Computed values

crystal & case & functional & remark & result \\
\hline
vacuum-separated Hf$_{0.5}$Zr$_{0.5}$O$_{2}$ (101) slab containing 2 cation planes and constructed from the tetragonal structure (space group P42/nmc) & hkl relative to a 3.6 Å × 3.6 Å × 5.2 Å cell, alternating Hf and Zr cation planes, each surface covered with 4 H$_{2}$O per 45 Å² cell & r2SCAN+rVV10 & not checked against measurements & ECoN in cation layer 1 from the surface (mean of both sides) 5.85 \\
freestanding (011)-oriented ZrO$_{2}$ thin film 8 cation layers thick, cut from the ferroelectric orthorhombic Pca2_1 phase & bulk polarization along c, 1×2 supercell, F⁻ bound to the positive termination and F in place of O on the negative one, 1 of each per 76 Å² cell & r2SCAN+rVV10 & not checked against measurements; it may have no barrier to the lower form; only metastable & effective coordination number in cation layer 1, counted from the positively polarized surface 5.6; effective coordination number in cation layer 2, counted from the positively polarized surface 6.4; effective coordination number in cation layer 3, counted from the positively polarized surface 6.6; effective coordination number in cation layer 4, counted from the positively polarized surface 6.4; effective coordination number in cation layer 5, counted from the positively polarized surface 6.3; effective coordination number in cation layer 6, counted from the positively polarized surface 6.3 \\
vacuum-separated HfO$_{2}$ (101) slab containing 10 cation planes and constructed from the tetragonal structure (space group P42/nmc) & 3.6 x 3.6 x 5.2 Å reference cell for hkl, uncovered surfaces & r2SCAN+rVV10 & not checked against measurements & ECoN in cation layer 1 from the surface (mean of both sides) 6.2; ECoN in cation layer 2 from the surface (mean of both sides) 7.0; ECoN in cation layer 3 from the surface (mean of both sides) 6.9; ECoN in cation layer 4 from the surface (mean of both sides) 6.8; ECoN in cation layer 5 from the surface (mean of both sides) 6.8 \\